Computed values

Au, (001) film, about 12 Å thick, with Nb for the outermost Au
functional: DFT (PBE)
D(E) averaged from about 0.2 eV below to about 0.2 eV above E_F: 1.464 states/eV per atom

TiSnSSe3 (Pm), sheet, 3 layers
functional: DFT (PBE)
D(E) averaged from about 0.2 eV below to about 0.2 eV above E_F: 0.224 states/eV per atom

W3GeSi5 (Fmm2)
functional: optB88-vdW
remark: doubtful
D(E) averaged from about 0.2 eV below to about 0.2 eV above E_F: 0.095 states/eV per atom

CuAu-type NiPt, (110) surface, film 5.7 angstroms in thickness
functional: WC
D(E) averaged from about 0.2 eV below to about 0.2 eV above E_F: 1.698 states/eV per atom
spin polarization near the Fermi level: -44.20 %
maximum local spin moment: 0.836 μB

Heusler VMn₂Al (Fm3̄m, No. 225)
functional: DFT (LDA)
remark: doubtful
D(E) averaged from about 0.2 eV below to about 0.2 eV above E_F: 0.771 states/eV per atom
Fermi velocity averaged over the Fermi surface: 2.120 10⁵ m/s
spin polarization near the Fermi level: -88.70 %
maximum local spin moment: 1.331 μB
expt.: ordered moment = 1.5 μB (L21, for Mn, 298 K, neutron powder diffraction)

Al1 Cu1, (100) thin film, about 9 Å thick, with platinum in place of the outermost aluminum
functional: DFT (LDA)
remark: doubtful
D(E) averaged from about 0.2 eV below to about 0.2 eV above E_F: 0.314 states/eV per atom

Au1 In1 Pd1 Sn1 (P3m1, No. 156), (112̄0) surface, film 8.4 angstroms in thickness
functional: DFT (r2SCAN)
D(E) averaged from about 0.2 eV below to about 0.2 eV above E_F: 0.485 states/eV per atom

Al1 Co1 (R3̄m, No. 166), (112̄0) surface, film 9.4 angstroms in thickness
functional: DFT (LDA)
D(E) averaged from about 0.2 eV below to about 0.2 eV above E_F: 1.053 states/eV per atom
spin polarization near the Fermi level: -40.32 %
maximum local spin moment: 0.987 μB

Al2 Co1 Cu1 (Cmmm, No. 65), (010) surface, film 5.6 angstroms in thickness
functional: DFT (LDA)
D(E) averaged from about 0.2 eV below to about 0.2 eV above E_F: 0.769 states/eV per atom

WC-type NbN, (112̄0) surface, film 7.4 angstroms in thickness
functional: vdW-DF
D(E) averaged from about 0.2 eV below to about 0.2 eV above E_F: 0.571 states/eV per atom

tetragonal LaC₂, (110) surface, film 5.5 angstroms in thickness
functional: DFT (PBEsol)
D(E) averaged from about 0.2 eV below to about 0.2 eV above E_F: 0.297 states/eV per atom

C1 V2 (P3̄m1, No. 164), (101̄0) surface, film 5.0 angstroms in thickness
functional: DFT (PBEsol)
D(E) averaged from about 0.2 eV below to about 0.2 eV above E_F: 1.323 states/eV per atom

Ag2 Co1 Sn2 (P6̄m2, No. 187), (112̄0) surface, film 8.8 angstroms in thickness
functional: DFT (PBE)
D(E) averaged from about 0.2 eV below to about 0.2 eV above E_F: 0.640 states/eV per atom

Hf1 O1 Si1 (P4/nmm, No. 129), (100) surface, film 4.9 angstroms in thickness
functional: rev-vdW-DF2
remark: doubtful
D(E) averaged from about 0.2 eV below to about 0.2 eV above E_F: 0.278 states/eV per atom

Pb3SiC2 (P3m1)
functional: SCAN
D(E) averaged from about 0.2 eV below to about 0.2 eV above E_F: 0.289 states/eV per atom

Ca1 Co2 P2 (I4/mmm, No. 139), (100) surface, film 5.7 angstroms in thickness
functional: DFT (r2SCAN)
D(E) averaged from about 0.2 eV below to about 0.2 eV above E_F: 0.462 states/eV per atom
maximum local spin moment: 0.001 μB

CrB-type YGe, (010) surface, film 5.4 angstroms in thickness
functional: PW91
D(E) averaged from about 0.2 eV below to about 0.2 eV above E_F: 1.006 states/eV per atom

Hf2 N3 Nb1 (Cmcm, No. 63), (001) surface, film 4.5 angstroms in thickness
functional: r2SCAN+rVV10
D(E) averaged from about 0.2 eV below to about 0.2 eV above E_F: 0.434 states/eV per atom

Ba2AlAs, (010) film, about 8 Å thick (on the ordered crystal's own axes), with Sn for the outermost Al
functional: DFT (LDA)
D(E) averaged from about 0.2 eV below to about 0.2 eV above E_F: 0.774 states/eV per atom

Ba1 Sr1 (Cmmm, No. 65), (010) surface, film 16.8 angstroms in thickness
functional: revPBE+D3(BJ)
D(E) averaged from about 0.2 eV below to about 0.2 eV above E_F: 1.161 states/eV per atom

C16 Zr₂Fe, (101) surface, film 6.3 angstroms in thickness
functional: DFT (LDA)
D(E) averaged from about 0.2 eV below to about 0.2 eV above E_F: 1.421 states/eV per atom

Au2Cu (P-3m1)
functional: LDA (VWN)
D(E) averaged from about 0.2 eV below to about 0.2 eV above E_F: 0.281 states/eV per atom
Fermi velocity averaged over the Fermi surface: 11.49 10⁵ m/s

CuSe2 (Pnnm), (010) surface, 15.6 Å film
functional: DFT (PBE)
D(E) averaged from about 0.2 eV below to about 0.2 eV above E_F: 0.560 states/eV per atom

Mo1 Si4 W1 (Pmmn, No. 59), (010) surface, film 7.9 angstroms in thickness
functional: DFT (PBE)
D(E) averaged from about 0.2 eV below to about 0.2 eV above E_F: 0.535 states/eV per atom

Ga2 Y1 (P6/mmm, No. 191), (112̄0) surface, film 6.3 angstroms in thickness
functional: DFT (r2SCAN)
D(E) averaged from about 0.2 eV below to about 0.2 eV above E_F: 0.715 states/eV per atom

Ag1 Al1 Sb2 Se5 (P3m1, No. 156), 2D slab, 1 monolayer
functional: r2SCAN+rVV10
D(E) averaged from about 0.2 eV below to about 0.2 eV above E_F: 0.229 states/eV per atom

C2 Si1 W1 (P6₃mc, No. 186)
functional: DFT (PBEsol)
D(E) averaged from about 0.2 eV below to about 0.2 eV above E_F: 0.360 states/eV per atom

α-MoSi₂ (I4/mmm, No. 139), (001) surface, film 7.8 angstroms in thickness
functional: DFT (PBE)
D(E) averaged from about 0.2 eV below to about 0.2 eV above E_F: 0.465 states/eV per atom

Si6 Ta2 W1 (C222, No. 21), (001) surface, film 19.6 angstroms in thickness
functional: DFT (PBE)
D(E) averaged from about 0.2 eV below to about 0.2 eV above E_F: 0.491 states/eV per atom

K1 Ni1 S2 (C2/c, No. 15)
functional: DFT (PBE)
D(E) averaged from about 0.2 eV below to about 0.2 eV above E_F: 0.625 states/eV per atom

L10 CoPt (P4/mmm, No. 123), (110) surface, film 9.5 angstroms in thickness
functional: DFT (PBE)
D(E) averaged from about 0.2 eV below to about 0.2 eV above E_F: 1.409 states/eV per atom
spin polarization near the Fermi level: -69.39 %
maximum local spin moment: 2.074 μB

B2 Co1 Fe1 (Pmn2₁, No. 31), (100) surface, film 4.5 angstroms in thickness
functional: DFT (PBEsol)
D(E) averaged from about 0.2 eV below to about 0.2 eV above E_F: 0.636 states/eV per atom
spin polarization near the Fermi level: -43.86 %
maximum local spin moment: 1.729 μB